V-doped Si (Fd-3m, 7.7×10²⁰ cm⁻³, 1.56 at.% substitutional V), periodic neutral impurities, r2SCAN lattice of the undoped host, spin-orbit coupling neglected / TASK on r²SCAN geometries (remark: not checked against measurements; its carriers are neither clearly free nor bound; the valence band edge is ill-defined) / majority-spin V d level centre in the valence band, measured from the valence-band maximum: -0.57 eV / bottom of the majority-spin V d level in the valence band (above the valence band edge): -1.54 eV / top of the V d level in the VB, majority spin, relative to the VBM: -0.20 eV / filling of the majority-spin V d level in the valence band: 100 % / share on V of the majority-spin V d level in the valence band: 61 %
Si3Ge (P-4m2) with V on 2.08% of the Si sites (7.5×10²⁰ cm⁻³), ordered alloy, periodic array of neutral dopants, site beside 2 Si and 2 Ge, at the undoped r2SCAN lattice, site symmetry mm2, no spin-orbit coupling / LAK on r²SCAN geometries (remark: not checked against measurements; another form is close in energy, and other methods may prefer it) / majority-spin V d level centre in the valence band, measured from the valence-band maximum: -0.60 eV / bottom of the majority-spin V d level in the valence band (above the valence band edge): -1.29 eV / top of the V d level in the VB, majority spin, relative to the VBM: -0.23 eV / filling of the majority-spin V d level in the valence band: 100 % / share on V of the majority-spin V d level in the valence band: 50 %